Q: What does MACE-MPA-0 (machine-learned potential) give for SrVCoP2 in I-4m2?
A: The compression modulus is 70 GPa.

Task: estimate the PBEsol result for Co3 Pd2 in P4/mmm (same cell size and shape as Co₃Ni₂).
Answer: compression modulus 456 GPa

Q: What does r2SCAN give for ZrAgSn in P-62m (on the lattice of ZrAgAl)?
A: The compression modulus is 184 GPa.

Q: What does WC give for Al2 Cu1 Ru1 in P4/mmm?
A: The compression modulus is 168 GPa.

Q: What does PET-MAD-S 1.6+D3(BJ) (machine-learned potential) give for PoPBr in P3m1?
A: The compression modulus is 23 GPa.

Q: What does r2SCAN give for Mo3CAs in Cmcm?
A: The compression modulus is 221 GPa.

Q: What does r2SCAN give for F2 Nb1 O1 in P4/mmm?
A: The compression modulus is 144 GPa.

Task: estimate the SevenNet-l3i5 (machine-learned potential) result for Co1 Cu5 in P2/m.
Answer: compression modulus 181 GPa

Q: What does PET-OMat-S (machine-learned potential) give for Cl1 Cs2 I3 Sr1 in Immm?
A: The compression modulus is 11 GPa.

Task: estimate the r2SCAN result for Ag2 Au1 In4 in C2/m.
Answer: compression modulus 60 GPa

Task: estimate the PET-MAD-S 1.6 (machine-learned potential) result for Ag1 Sn1 Sr1 in P6̄2m.
Answer: compression modulus 43 GPa

Task: estimate the MACE-MPA-0+D3(BJ) (machine-learned potential) result for Bi1 Cu1 S1 Si1 in R3m.
Answer: compression modulus 64 GPa

Task: estimate the MACE-MPA-0+D3(BJ) (machine-learned potential) result for Cd2 Mg2 S3 Te1 in R3m.
Answer: compression modulus 49 GPa

Q: What does PET-OMAD-S (machine-learned potential) give for copper cadmium tin selenide in Ama2?
A: The compression modulus is 56 GPa.

Task: estimate the PBEsol result for cesium tetraiodozincate in P2₁/m.
Answer: compression modulus 8 GPa

Task: estimate the r2SCAN+rVV10 result for MgTiFe4 in F-43m (remark: doubtful).
Answer: compression modulus 108 GPa